Computed values

Crystal & System & Functional & Remark & Isotropic ¹⁹F hyperfine coupling constant [MHz] & ¹⁹F axial hyperfine parameter (A∥ − a_iso)/2 [MHz] \\
\hline
zircon-type HfSiO4 & (La_{Hf}–F_{O}) defect complex, charge -1, spin 1/2, about Cs symmetry, nucleus: F with 1 Si at 1.85 Å, 1 Hf at 2.37 Å and 1 La at 2.42 Å, part of the defect, 1.85 Å from the atom with the most spin & PBEsol on HSE06 geometries & this charge is never the stable one; in a test radical the isotropic part was over 25% off the all-electron value & -3.81 & 1.87 \\